DFT results

r2SCAN+rVV10 run on SiO₂(101) (α-cristobalite, 4.9 single silanols/nm²), reaction O-Y(MeCp)2* + H2O → O-Y(MeCp)(OH)* + MeCpH (co-reactant's ligand exchange; following O-H* + Y(MeCp)3 → O-Y(MeCp)2* + MeCpH; the grafted Y is bonded to one O and one OH of the surface), lateral cell size 1.63 nm² finished: length of the new Y-O bond in the product = 2.06 Å, length of the new H-O bond in the product = 1.00 Å